InGaZnO4 quenched into the amorphous state at 270 K ps⁻¹, O atom (neighbours Ga at 1.85 Å (which has 4 O), Zn at 1.92 Å (4 O), In at 2.09 Å (4 O); 2.61 Å from the defect) at an O vacancy (charge +1; the missing O was bonded to 2 In and 2 Zn; nearest metals Zn at 1.9 Å, In at 2.2 Å, In at 2.3 Å, Zn at 2.5 Å and Zn at 3.2 Å)
functional: LAK on r2SCAN geometries
remark: not checked against measurements; a learned potential made the glass; this form is never the stable one in HSE06
isotropic ¹⁷O hyperfine coupling: -86.0 MHz
principal ¹⁷O hyperfine value (smallest in size): -78.0 MHz
principal ¹⁷O hyperfine value (middle in size): -79.0 MHz
principal ¹⁷O hyperfine value (largest in size): -100 MHz